Formula, Symmetry, Method, Result
LaTi2Ir2, I4/mmm, r²SCAN, B0 142 GPa
Lu3AlO6, Cmc2_1, r²SCAN, E_form -3.71 eV per atom
Li2ZrGeTe4, P2/m, r2SCAN+rVV10, average Bader charge of Li 0.90 e; average Bader charge of Zr 1.81 e; average Bader charge of Ge 0.53 e; average Bader charge of Te -1.03 e
NaBeInCl4, P2_1/m, r2SCAN+rVV10, CBM effective mass 0.95 m_0
CuNb(PO4)2, P21/m, r2SCAN shifted to the HSE06 gap, computed onset energy in excess of the band gap Eg 0.12 eV; direct absorption edge (α = 10 μm⁻¹) 1.34 eV; direct absorption coefficient at 589 nm 22 per μm; maximum theoretical PV efficiency for a 0.5-micrometer-thick absorber (direct absorption only) 27.9 %
CuPtSbSe3, P2_12_12_1, r²SCAN, electron effective mass along b 0.32 m_0; effective mass of electrons along the crystallographic c axis 0.47 m_0; effective electron mass in the a direction 0.48 m_0
Er(HSO4)3, P21/c, r²SCAN, B0 28 GPa
Sc2IrAuC, P4/mmm, r²SCAN, electronic density of states N(EF) with SO coupling 0.26 per eV per atom
Cr4SnTe8, R-3m, r2SCAN+rVV10, B0 33 GPa
Ni3Au2Al2, R-3m, r²SCAN, lightness in the CIE L*a*b* color space 79; a* (CIELAB colour) 0.00; b* value 13; chroma C* 13
Cs3NaNp2S6, C2/m, HSE, computed direct band gap 2.56 eV
Y4NiAl12, Im-3m, r²SCAN, main component Vzz of the EFG tensor at Y 4.11 ×10²¹ V/m²; ηQ(Y) 0.00; main component Vzz of the EFG tensor at Ni 0.00 ×10²¹ V/m²
Ni2RhCu2, C2/m, r²SCAN, magnetic moment per atom 0.40 Bohr magnetons per atom
Y2Mg3Ga4, Cmce, r²SCAN, absorption cross section per unit volume of a small sphere in water from 400 to 700 nm 13 μm²/μm³; absorption cross section per unit volume of a small sphere in water from 700 to 1350 nm 4.0 μm²/μm³
MoNiPt2, I4/mmm, r²SCAN, average atomic basin volume of molybdenum from Bader analysis 12.6 Å^3; average atomic basin volume of nickel from Bader analysis 10.7 Å^3; average atomic basin volume of platinum from Bader analysis 16.5 Å^3
Mg2Ti3O8, C2/m, r2SCAN shifted to the HSE06 gap, direct absorption edge (α = 1 μm⁻¹) 4.43 eV; computed onset energy in excess of the band gap Eg 0.32 eV; direct absorption edge (α = 10 μm⁻¹) 4.71 eV; direct absorption coefficient at 589 nm 0.00 per μm; maximum theoretical PV efficiency for a 0.5-micrometer-thick absorber (direct absorption only) 0.0 %